Computed values

GGA-PBEsol predicts that a (001) slab of Mn5Fe2 (C2/c) (thickness t = 12.5 Å) (remark: doubtful) has a magnetization M of 0.1 μB/atom.
GGA-PBEsol gives CsUAuTe3 (Cmcm) a magnetization M of 0.3 μB/atom.
PBEsol+SOC predicts that the (010) surface of CoMnS3 (P21/m) (6.5 Å film) (remark: doubtful) has a magnetization M of 0.0 μB/atom.
HISS gives Na2SrCoO4 (I-4) a magnetization M of 0.4 μB/atom.
GGA-PBEsol predicts that Ba2MnB2O6 (C2/m) (remark: not the ground state) has a magnetization M of 0.5 μB/atom.
r²SCAN+SOC gives Co5Pd (P4/mmm) a magnetization M of 1.6 μB/atom.
optPBE-vdW predicts that Cs2InCrI3Cl3 (Fmm2) has a magnetization M of 0.3 μB/atom.
GGA-PBEsol predicts that CaEuGeAs2 (Cm) has a magnetization M of 1.4 μB/atom.